K₂BeSnSe₄ in I4̄2m, #121 by r2SCAN+rVV10 -> area-averaged γ of the equilibrium crystal shape (ECS) 0.41 J m⁻², area fraction of the dominant facet family in the Wulff shape 44 %, flatness of the equilibrium crystal shape 1, elongation of the equilibrium morphology 1.76, particle sphericity from the Wulff construction 0.91, formation energy E_f of 5 nm NPs -0.912 eV/atom
Hf₂C in Fd3̄m, #227 by r2SCAN -> area-averaged γ of the equilibrium crystal shape (ECS) 2.17 J m⁻², flatness of the equilibrium crystal shape 1, elongation of the equilibrium morphology 1, formation energy E_f of 5 nm NPs -0.467 eV/atom
ordered ZrGe₀.₇₅Si₁.₂₅ in Amm2, #38 by r2SCAN -> area-averaged γ of the equilibrium crystal shape (ECS) 1.45 J m⁻², area fraction of the dominant facet family in the Wulff shape 27 %, flatness of the equilibrium crystal shape 1.04, elongation of the equilibrium morphology 1.09, particle sphericity from the Wulff construction 0.94, formation energy E_f of 5 nm NPs -0.432 eV/atom
RbLi11TaSb3S16 in P-1 by r2SCAN+rVV10 -> area-averaged γ of the equilibrium crystal shape (ECS) 0.29 J m⁻², area fraction of the dominant facet family in the Wulff shape 52 %, flatness of the equilibrium crystal shape 2.26, elongation of the equilibrium morphology 1.11, particle sphericity from the Wulff construction 0.78, formation energy E_f of 5 nm NPs -1.004 eV/atom
CsFeTi₂O₆ in Immm, #71 by r2SCAN+U -> area-averaged γ of the equilibrium crystal shape (ECS) 0.55 J m⁻², area fraction of the dominant facet family in the Wulff shape 43 %, flatness of the equilibrium crystal shape 2.08, elongation of the equilibrium morphology 1.39, particle sphericity from the Wulff construction 0.80, formation energy E_f of 5 nm NPs -2.657 eV/atom
Ca₄Ni₁₃ in R3̄m, #166 by r2SCAN -> area-averaged γ of the equilibrium crystal shape (ECS) 0.82 J m⁻², area fraction of the dominant facet family in the Wulff shape 63 %, flatness of the equilibrium crystal shape 3.26, elongation of the equilibrium morphology 1, formation energy E_f of 5 nm NPs 0.090 eV/atom
Ru2AlSi in Fm-3m by r2SCAN -> area-averaged γ of the equilibrium crystal shape (ECS) 2.31 J m⁻², flatness of the equilibrium crystal shape 1, elongation of the equilibrium morphology 1, particle sphericity from the Wulff construction 0.93, formation energy E_f of 5 nm NPs -0.520 eV/atom
Ba(O2)2 in P63/mmc by r2SCAN+rVV10 -> area-averaged γ of the equilibrium crystal shape (ECS) 0.35 J m⁻², area fraction of the dominant facet family in the Wulff shape 40 %, flatness of the equilibrium crystal shape 1.85, elongation of the equilibrium morphology 1, particle sphericity from the Wulff construction 0.88, formation energy E_f of 5 nm NPs -1.253 eV/atom
CuAl₄P₇ in I4₁/a, #88 by r2SCAN+rVV10 -> area-averaged γ of the equilibrium crystal shape (ECS) 1.00 J m⁻², area fraction of the dominant facet family in the Wulff shape 39 %, flatness of the equilibrium crystal shape 1.18, elongation of the equilibrium morphology 1, particle sphericity from the Wulff construction 0.95, formation energy E_f of 5 nm NPs -0.263 eV/atom
CsAuIn₄ in P4/nmm, #129 by r2SCAN+rVV10 -> area-averaged γ of the equilibrium crystal shape (ECS) 0.29 J m⁻², area fraction of the dominant facet family in the Wulff shape 62 %, flatness of the equilibrium crystal shape 3.16, elongation of the equilibrium morphology 1, particle sphericity from the Wulff construction 0.74, formation energy E_f of 5 nm NPs -0.166 eV/atom
ordered GaSb₀.₂₅As₀.₇₅ in P4̄3m, #215 by r2SCAN+rVV10 -> area-averaged γ of the equilibrium crystal shape (ECS) 0.78 J m⁻², flatness of the equilibrium crystal shape 1, elongation of the equilibrium morphology 1, particle sphericity from the Wulff construction 0.92, formation energy E_f of 5 nm NPs -0.201 eV/atom
AlZr₃Si₂S₃ in Pmmn, #59 by r2SCAN -> area-averaged γ of the equilibrium crystal shape (ECS) 0.84 J m⁻², area fraction of the dominant facet family in the Wulff shape 58 %, flatness of the equilibrium crystal shape 3.01, elongation of the equilibrium morphology 1.03, particle sphericity from the Wulff construction 0.75, formation energy E_f of 5 nm NPs -1.157 eV/atom
elemental tin in P4₃2₁2, #96 by r2SCAN+rVV10 -> area-averaged γ of the equilibrium crystal shape (ECS) 0.65 J m⁻², flatness of the equilibrium crystal shape 1.16, elongation of the equilibrium morphology 1, particle sphericity from the Wulff construction 0.93, formation energy E_f of 5 nm NPs 0.219 eV/atom; vs measured: Sn (phase not stated): mean surface energy = 0.685 J/m² (at high temperature, zero creep)
Y₄ScN₄F₂ in P3̄m1, #164 by r2SCAN+rVV10 -> area-averaged γ of the equilibrium crystal shape (ECS) 0.65 J m⁻², area fraction of the dominant facet family in the Wulff shape 64 %, flatness of the equilibrium crystal shape 4.12, elongation of the equilibrium morphology 1, particle sphericity from the Wulff construction 0.64, formation energy E_f of 5 nm NPs -2.476 eV/atom
gadolinium titanate in Fd3̄m, #227 by r2SCAN -> area-averaged γ of the equilibrium crystal shape (ECS) 1.17 J m⁻², flatness of the equilibrium crystal shape 1, elongation of the equilibrium morphology 1, particle sphericity from the Wulff construction 0.93, formation energy E_f of 5 nm NPs -3.477 eV/atom
Ti₂Cd₄N in P3̄m1, #164 by r2SCAN -> area-averaged γ of the equilibrium crystal shape (ECS) 0.89 J m⁻², area fraction of the dominant facet family in the Wulff shape 41 %, flatness of the equilibrium crystal shape 1.64, elongation of the equilibrium morphology 1, particle sphericity from the Wulff construction 0.85, formation energy E_f of 5 nm NPs -0.517 eV/atom
CsLi₁₇Nb₁₈O₃₆ in P3̄, #147 by r2SCAN -> area-averaged γ of the equilibrium crystal shape (ECS) 0.60 J m⁻², area fraction of the dominant facet family in the Wulff shape 77 %, flatness of the equilibrium crystal shape 6.04, elongation of the equilibrium morphology 1, particle sphericity from the Wulff construction 0.55, formation energy E_f of 5 nm NPs -2.484 eV/atom
CsSrRu₄As₄ in P4/mmm, #123 by r2SCAN+rVV10 -> area-averaged γ of the equilibrium crystal shape (ECS) 0.92 J m⁻², area fraction of the dominant facet family in the Wulff shape 52 %, flatness of the equilibrium crystal shape 2.76, elongation of the equilibrium morphology 1, particle sphericity from the Wulff construction 0.80, formation energy E_f of 5 nm NPs -0.441 eV/atom
lanthanum monoiodide in P6̄m2, #187, face: (0 0 1) by r2SCAN -> area-averaged γ of the equilibrium crystal shape (ECS) 0.51 J m⁻², flatness of the equilibrium crystal shape 1.2, elongation of the equilibrium morphology 1, particle sphericity from the Wulff construction 0.94, formation energy E_f of 5 nm NPs -1.084 eV/atom, A({0001})/A_total from the Wulff construction 19 %
elemental silver in P3̄m1, #164 by r2SCAN+rVV10 (remark: with most of the surface rearranged) -> area-averaged γ of the equilibrium crystal shape (ECS) 1.00 J m⁻², area fraction of the dominant facet family in the Wulff shape 36 %, flatness of the equilibrium crystal shape 1.51, elongation of the equilibrium morphology 1, particle sphericity from the Wulff construction 0.90, formation energy E_f of 5 nm NPs 0.201 eV/atom; vs measured: Ag (Fm-3m): mean surface energy = 1.14 J/m² (crystal-vapor)
SrPtC4 in P6/mmm by r2SCAN -> area-averaged γ of the equilibrium crystal shape (ECS) 0.58 J m⁻², area fraction of the dominant facet family in the Wulff shape 65 %, flatness of the equilibrium crystal shape 6.42, elongation of the equilibrium morphology 1, particle sphericity from the Wulff construction 0.56, formation energy E_f of 5 nm NPs -0.130 eV/atom
CaNiO₃ in Pnma, #62 by r2SCAN+U -> area-averaged γ of the equilibrium crystal shape (ECS) 0.90 J m⁻², area fraction of the dominant facet family in the Wulff shape 55 %, flatness of the equilibrium crystal shape 1.2, elongation of the equilibrium morphology 2.55, particle sphericity from the Wulff construction 0.81, formation energy E_f of 5 nm NPs -1.743 eV/atom
La₃RuSbSiO₂Cl in P4/nmm, #129 by r2SCAN+rVV10 -> area-averaged γ of the equilibrium crystal shape (ECS) 0.81 J m⁻², area fraction of the dominant facet family in the Wulff shape 53 %, flatness of the equilibrium crystal shape 2.73, elongation of the equilibrium morphology 1, particle sphericity from the Wulff construction 0.79, formation energy E_f of 5 nm NPs -2.281 eV/atom
CsHf2GeTe2 in P63/mmc, face: (0 0 1) by r2SCAN+rVV10 -> area-averaged γ of the equilibrium crystal shape (ECS) 0.64 J m⁻², flatness of the equilibrium crystal shape 1.46, elongation of the equilibrium morphology 1, formation energy E_f of 5 nm NPs -0.835 eV/atom, A({0001})/A_total from the Wulff construction 41 %
potassium trivanadate in P2₁/m, #11 by r2SCAN -> area-averaged γ of the equilibrium crystal shape (ECS) 0.30 J m⁻², area fraction of the dominant facet family in the Wulff shape 32 %, flatness of the equilibrium crystal shape 2.05, elongation of the equilibrium morphology 1.01, particle sphericity from the Wulff construction 0.85, formation energy E_f of 5 nm NPs -2.487 eV/atom
V₁₄Cd₃C₇ in P3̄m1, #164, face: (0 1 8) by r2SCAN -> area-averaged γ of the equilibrium crystal shape (ECS) 0.65 J m⁻², area fraction of the dominant facet family in the Wulff shape 79 %, flatness of the equilibrium crystal shape 8.02, elongation of the equilibrium morphology 1, particle sphericity from the Wulff construction 0.48, A({018})/A_total from the Wulff construction 21 %
BaReAsO7 in P21 by r2SCAN -> area-averaged γ of the equilibrium crystal shape (ECS) 0.40 J m⁻², area fraction of the dominant facet family in the Wulff shape 33 %
La4Cu2Ga2Si2BrF in R3m by r2SCAN+rVV10 -> area-averaged γ of the equilibrium crystal shape (ECS) 0.66 J m⁻², area fraction of the dominant facet family in the Wulff shape 62 %, flatness of the equilibrium crystal shape 3.34, elongation of the equilibrium morphology 1, particle sphericity from the Wulff construction 0.72, formation energy E_f of 5 nm NPs -1.150 eV/atom
ScZr₂HgB₅ in P3̄m1, #164 by r2SCAN -> area-averaged γ of the equilibrium crystal shape (ECS) 1.40 J m⁻², area fraction of the dominant facet family in the Wulff shape 61 %, flatness of the equilibrium crystal shape 3.56, elongation of the equilibrium morphology 1, formation energy E_f of 5 nm NPs -0.722 eV/atom
Hf₂Te in C2/m, #12 by r2SCAN -> area-averaged γ of the equilibrium crystal shape (ECS) 0.44 J m⁻², area fraction of the dominant facet family in the Wulff shape 60 %, flatness of the equilibrium crystal shape 3.74, elongation of the equilibrium morphology 1.37, particle sphericity from the Wulff construction 0.62, formation energy E_f of 5 nm NPs -0.407 eV/atom
O3-sodium cobalt oxide by r2SCAN+U -> area-averaged γ of the equilibrium crystal shape (ECS) 1.19 J m⁻², area fraction of the dominant facet family in the Wulff shape 89 %, flatness of the equilibrium crystal shape 1.01, elongation of the equilibrium morphology 1, particle sphericity from the Wulff construction 0.83, formation energy E_f of 5 nm NPs -1.433 eV/atom
KMg₂RhSb₃O₁₁(OH) in P1̄, #2 by r2SCAN -> area-averaged γ of the equilibrium crystal shape (ECS) 0.98 J m⁻², area fraction of the dominant facet family in the Wulff shape 29 %, flatness of the equilibrium crystal shape 1.04, elongation of the equilibrium morphology 1.86, particle sphericity from the Wulff construction 0.87, formation energy E_f of 5 nm NPs -1.709 eV/atom